DFT results

Task: estimate the DFT-PBEsol result for CsKOsO4 [I-4] (on the lattice of CsRbOsO4).
Answer: lowest optical phonon at the zone centre (negative if imaginary) 52.17 cm⁻¹, mean electronic relative permittivity 2.456 and long-wavelength refractive index (mean over directions) 1.567